Calculated properties

1. NaCu2PaCl8 (P-1, #2): r2SCAN+rVV10 E_f -1.64 eV per atom
2. Ho6Co2Al (Immm, #71), (011) face, terminated by a half layer of Al over Ho: r2SCAN work function 3.24 eV
3. Cd4BeSe5 (I-4, #82), (110) face, terminated by a half layer of Se over Cd: r2SCAN+rVV10 computed surface gap 1.48 eV
4. Ca3CoRhO6 (R-3c, #167), (11-20) face, terminated by 2 Ca over 2 O: r2SCAN average surface stress (fxx + fyy)/2 (positive in tension) 0.9 N/m